DD-PBE0 gives O-vacancy defect in low-density a-InGaZnO₄ (5.53 g cm⁻³) (per-site values, averaged) (remark: a learned potential made the glass; not checked against measurements; in r2SCAN it would probably ionise first at most sites; a larger cell would probably lower r2SCAN's barrier at most sites) a smallest single-jump barrier for the vacancy to move, charge 0 of 1.94 eV.
HSE06 (relaxed in HSE06) gives an O vacancy with two H inside, in amorphous InGaZnO (cation ratio In:Ga:Zn = 5:1:6) (per-site values, averaged) (remark: a learned potential made the glass; not checked against measurements; a larger cell would probably lower r2SCAN's barrier at some sites) a minimum activation barrier for one-step conversion of two M–H bonds to one M–H bond and one O–H bond at charge 0 of 1.31 eV and a smallest single-jump barrier from two H on metal atoms to molecular H₂ in the 0 charge state of 1.48 eV.